DFT results

- C54 TiSi2(001)/Ru(0001) coincidence interface with Mn at a substitutional Si site, one solute atom every 0.79 nm², ruthenium strained 2% and 1.4% to fit a 1:3 ratio of surface cells at 29.9° rotation, in the setting with a shortest and c longest: r²SCAN (remark: not checked against measurements; an idealized interface, with no sites tried inside the Ru; the conductor would break within itself first) free-surface segregation energy (substitutional, bulk TiSi2 reference, solute on the TiSi2 fracture face, negative = binding) -1.63 eV
- substitutional Ru_Si at the coincidence-site interface of C54-structure TiSi2(001) with 3C-SiC(111) terminated by Si, one solute atom per 0.59 nm², matched at 3:7 surface cells, rotated by 10.7°, SiC strained by 1.6% and 1%, with a the shortest axis and c the longest: r²SCAN (remark: not checked against measurements; an idealized interface, with no sites tried inside the SiC; may depend strongly on the coverage; includes a transfer of charge that parted faces wouldn't have) surface segregation energy from a substitutional site in bulk TiSi2 to the SiC fracture surface (negative if favorable) -0.53 eV